Compound, System, Theory, Remark, ¹⁷O QCC (C_Q) [MHz], η (EFG)
amorphous oxide with a metal composition of In:Ga:Zn = 5:1:3, "O atom (of a hydroxyl; neighbours Zn at 2.04 Å (which has 4 O), Zn at 2.04 Å (4 O), In at 2.26 Å (6 O); H at 0.978 Å; 0.98 Å from the defect) at interstitial H (charge -1; as a hydroxyl; nearest metals Zn at 2.6 Å, In at 2.6 Å, Ga at 2.6 Å, Zn at 2.6 Å and Ga at 2.7 Å)", HSE06 on r2SCAN geometries, "such values missed their lab check; a learned potential made the glass; it may ionize in a larger cell; metals trap two of the electrons, and in HSE06 such forms are almost never as stable as charge +1; includes a lasting rearrangement of the glass", -5.63, 0.50